4H-CSi (P63mc, hexagonal), defect pair of C-site S and C-site S, 4H polytype, charge +1, spin 1/2, on the hexagonal site of C and the quasi-cubic site of C, about Cs symmetry, nucleus: S with 4 Si at 2.17 to 2.55 Å, part of the defect, 3.36 Å from the atom with the most spin by r2SCAN on HSE06 geometries → quadrupole coupling eQVzz/h of ³³S 10.4 MHz, net spin on the atom (in its Voronoi cell) 0.002 electrons
α-quartz O2Si (P3221, trigonal), defect pair of interstitial H and O-site S, charge 0, spin 1/2, about C1 symmetry, nucleus: S with 2 Si at 2.08 to 2.09 Å and 1 H at 2.21 Å, part of the defect, 2.21 Å from the atom with the most spin by HSE06 (remark: this charge is never the stable one; the sign means little, as η is near 1) → quadrupole coupling eQVzz/h of ³³S -16.7 MHz, field-gradient asymmetry η 0.99
Ge, S–vacancy pair, at the measured lattice, charge -1, spin 1/2, about Cs symmetry, nucleus: S with 3 Ge at 2.41 Å, part of the defect, 3.84 Å from the atom with the most spin by DD-PBE0 on HSE06 geometries (remark: probably depends on the cell's size; sensitive to the k-mesh) → quadrupole coupling eQVzz/h of ³³S 23.8 MHz, net spin on the atom (in its Voronoi cell) 0.005 electrons